PBEsol gives BeHg₃Te₄ [P-4m2] an elastic stiffness coefficient c44 of 23.60 GPa, a Poisson's ratio (Voigt–Reuss–Hill average) of 0.335, a longitudinal acoustic velocity (polycrystalline average) of 3.022 km s⁻¹, a speed of sound (shear waves, polycrystal) of 1.506 km s⁻¹ and an elastic Debye temperature θD of 159.9 K.
PET-OMat-S (machine-learned potential) gives ordered CdS₀.₂₅Se₀.₅Te₀.₂₅ [P3m1] an elastic stiffness coefficient c44 of 13.60 GPa, a Poisson's ratio (Voigt–Reuss–Hill average) of 0.341, a longitudinal acoustic velocity (polycrystalline average) of 3.490 km s⁻¹, a speed of sound (shear waves, polycrystal) of 1.716 km s⁻¹ and an elastic Debye temperature θD of 183.7 K.
PET-OMAD-S (machine-learned potential) gives Sc₅AlN₆ [P-3m1] an elastic stiffness coefficient c44 of 146.3 GPa, a Poisson's ratio (Voigt–Reuss–Hill average) of 0.195, a longitudinal acoustic velocity (polycrystalline average) of 9.687 km s⁻¹, a speed of sound (shear waves, polycrystal) of 5.961 km s⁻¹ and an elastic Debye temperature θD of 890.0 K.
PET-OMat-S (machine-learned potential) gives Al₂BP₂As [I-4m2] an elastic stiffness coefficient c44 of 59.43 GPa, a Poisson's ratio (Voigt–Reuss–Hill average) of 0.262, a Vickers hardness (empirical model) of 7.941 GPa, a longitudinal acoustic velocity (polycrystalline average) of 7.317 km s⁻¹, a speed of sound (shear waves, polycrystal) of 4.158 km s⁻¹ and an elastic Debye temperature θD of 521.8 K.
SevenNet-0 (machine-learned potential) predicts that Ba₃Ga₂O₆ [I4/mmm] has an elastic stiffness coefficient c44 of 43.22 GPa, a Poisson's ratio (Voigt–Reuss–Hill average) of 0.309, a longitudinal acoustic velocity (polycrystalline average) of 5.046 km s⁻¹, a speed of sound (shear waves, polycrystal) of 2.651 km s⁻¹ and an elastic Debye temperature θD of 349.4 K.
PET-MAD-S 1.6 (machine-learned potential) predicts that ordered Ti₀.₅Zr₁.₅NbN₃ [P-6m2] has an elastic stiffness coefficient c44 of 154.0 GPa, a Poisson's ratio (Voigt–Reuss–Hill average) of 0.206, a longitudinal acoustic velocity (polycrystalline average) of 8.062 km s⁻¹, a speed of sound (shear waves, polycrystal) of 4.907 km s⁻¹ and an elastic Debye temperature θD of 722.5 K.
PET-MAD-S 1.6 (machine-learned potential) gives BaAuZn₂Sn [I4mm] an elastic stiffness coefficient c44 of 22.00 GPa, a Poisson's ratio (Voigt–Reuss–Hill average) of 0.337, a longitudinal acoustic velocity (polycrystalline average) of 3.248 km s⁻¹, a speed of sound (shear waves, polycrystal) of 1.610 km s⁻¹ and an elastic Debye temperature θD of 185.7 K.
PET-OMat-S (machine-learned potential) predicts that Ba2Li2CoO2Se2 [I4/mmm] (remark: doubtful: it relaxed to a cell whose proportions differ from the given one's by over 8%) has an elastic stiffness coefficient c44 of 37.48 GPa, a Poisson's ratio (Voigt–Reuss–Hill average) of 0.256, a longitudinal acoustic velocity (polycrystalline average) of 4.489 km s⁻¹, a speed of sound (shear waves, polycrystal) of 2.571 km s⁻¹ and an elastic Debye temperature θD of 315.0 K.
PET-OMat-S (machine-learned potential) predicts that ordered Zr₀.₅Ti₀.₅Fe [P4/mmm] has an elastic stiffness coefficient c44 of 58.15 GPa, a Poisson's ratio (Voigt–Reuss–Hill average) of 0.303, a longitudinal acoustic velocity (polycrystalline average) of 5.971 km s⁻¹, a speed of sound (shear waves, polycrystal) of 3.176 km s⁻¹ and an elastic Debye temperature θD of 434.4 K.
PET-MAD-S 1.6 (machine-learned potential) gives LiInS2 [P3m1] an elastic stiffness coefficient c44 of 7.24 GPa and a Poisson's ratio (Voigt–Reuss–Hill average) of 0.358.
PET-OMat-S (machine-learned potential) gives ordered Pb₂CdSe₀.₅Te₂.₅ [P3m1] an elastic stiffness coefficient c44 of 15.08 GPa, a Poisson's ratio (Voigt–Reuss–Hill average) of 0.393, a longitudinal acoustic velocity (polycrystalline average) of 2.659 km s⁻¹, a speed of sound (shear waves, polycrystal) of 1.117 km s⁻¹ and an elastic Debye temperature θD of 118.3 K.
PBEsol gives Ni₂Zn₂Ge [P-3m1] an elastic stiffness coefficient c44 of 55.29 GPa, a Poisson's ratio (Voigt–Reuss–Hill average) of 0.315, a longitudinal acoustic velocity (polycrystalline average) of 5.246 km s⁻¹, a speed of sound (shear waves, polycrystal) of 2.725 km s⁻¹ and an elastic Debye temperature θD of 383.1 K.
PET-MAD-S 1.6 (machine-learned potential) gives KNaSn2Bi2 [P4mm] an elastic stiffness coefficient c44 of 2.30 GPa, a Poisson's ratio (Voigt–Reuss–Hill average) of 0.433, a longitudinal acoustic velocity (polycrystalline average) of 1.997 km s⁻¹, a speed of sound (shear waves, polycrystal) of 0.685 km s⁻¹ and an elastic Debye temperature θD of 69.28 K.
PET-OMAD-S (machine-learned potential) gives Ba2AuAs [R-3m] an elastic stiffness coefficient c44 of 21.62 GPa, a Poisson's ratio (Voigt–Reuss–Hill average) of 0.298, a longitudinal acoustic velocity (polycrystalline average) of 2.543 km s⁻¹, a speed of sound (shear waves, polycrystal) of 1.365 km s⁻¹ and an elastic Debye temperature θD of 137.4 K.
MACE-MPA-0 (machine-learned potential) gives Mg₂LiInS₄ [I-42m] an elastic stiffness coefficient c44 of 30.15 GPa, a Poisson's ratio (Voigt–Reuss–Hill average) of 0.312, a longitudinal acoustic velocity (polycrystalline average) of 5.270 km s⁻¹, a speed of sound (shear waves, polycrystal) of 2.757 km s⁻¹ and an elastic Debye temperature θD of 321.8 K.
PET-OMat-S (machine-learned potential) predicts that YPd2AgGa2 [P-3m1] has an elastic stiffness coefficient c44 of 30.66 GPa, a Poisson's ratio (Voigt–Reuss–Hill average) of 0.358, a longitudinal acoustic velocity (polycrystalline average) of 4.060 km s⁻¹, a speed of sound (shear waves, polycrystal) of 1.909 km s⁻¹ and an elastic Debye temperature θD of 243.0 K.